Computed values

formula	space group	system	theory	remark	result
rocksalt barium polonide	-	-	DFT (PBEsol)	-	Δn (n_e − n_o) 0.000
Ga2Se5	#12	-	DFT-LDA	-	average volume per atom 23.2 Å^3/atom
δ-tungsten mononitride	-	+2% biaxial strain in the (10-10) plane, other dimensions held	DFT (PBEsol)	without LO-TO splitting	highest phonon wavenumber at q = 0 (without LO–TO splitting) 440 cm-1
ScTi	#187	3 + 3 superlattice	DFT-LDA	doubtful	formation energy 0.07 eV atom⁻¹